{"formula": "Bi₃Ca₆O₂", "sg": "I4/mmm", "xc": "r2SCAN+rVV10", "ΔE_f [eV atom⁻¹]": -1.80}
{"formula": "Ge₃Ni₂Zr₃", "sg": "Cmcm", "xc": "r²SCAN", "ΔE_f [eV atom⁻¹]": -0.83}